First-principles data

Cu2GaMn [P4/mmm, tetragonal] | r2SCAN+rVV10 | average DOS within approximately ±0.4 eV of the Fermi level 0.360 states/eV per atom | maximum local spin moment 3.593 μ_B
ordered YPt5Al1.5Ga0.5 [Amm2, orthorhombic] | SOGGA11 | average DOS within approximately ±0.4 eV of the Fermi level 0.235 states/eV per atom
PbSe2Zn [P4/mmm, tetragonal] | HSE06 | bulk elastic modulus 57 GPa
C8Hf5TaW2 [P2/m, monoclinic] | HSE06 | volume per atom 12 Å³/atom
ordered ScTe0.5Se0.5 [P-6m2, hexagonal], neutral point defect C_i, 48-atom host supercell, chemical potentials taken from the elemental phases | LDA (remark: doubtful: it includes the strain energy of another functional's geometry) | formation energy 2.0 eV
BiSc5Te4 [C2/m, monoclinic] | HSE06 | average DOS within approximately ±0.4 eV of the Fermi level 0.548 states/eV per atom
MgNi [P63/mmc], (10-10) surface, 8.6 Å film | LDA | work function 3.7 eV
Au2Ir6TaY7 [I4/mmm, tetragonal], middle pair | r2SCAN+SOC (remark: doubtful: it includes the strain energy of another functional's geometry) | pair binding energy (negative = bound) -0.005 eV
CdCl2-type cobalt(II) chloride, sheet, 1 ML | LDA | maximum local spin moment 2.381 μ_B
BrRhTe, sheet | HISS | electron affinity χ 4.1 eV
Ag2SiSe3 [Cm] | PBEsol | volume per atom 24 Å³/atom
PrRuGe [P4/nmm] | BEEF-vdW (remark: doubtful: it includes the strain energy of another functional's geometry) | enthalpy of formation -0.7 eV per atom
YTaN2O [Pmc21] | PBEsol | G_H 109.3 GPa | aggregate Young's modulus Y (VRH) 280.7 GPa | Hill-averaged Poisson ratio 0.284 | longitudinal acoustic velocity (polycrystalline average) 6.502 km s⁻¹ | transverse elastic wave velocity in the polycrystal 3.569 km s⁻¹
As3HSr5 [P63/mcm, hexagonal], point defect S_As, substitution level 1/12 | PBEsol | energy of substitution -0.5 eV
WC-type hafnium monosulfide, (11-20) surface plane, t_film = 10.1 Å | WC (remark: doubtful: it includes the strain energy of another functional's geometry) | surface energy 2.1 J/m²
CaWO4 [P2/c], Ag substituting for Ca, 1 in 4 | LDA (remark: doubtful: the moment doesn't fit the electron count, so bands are partly filled on this k-mesh) | cell spin magnetic moment 0.667 μ_B | maximum local spin moment 0.269 μ_B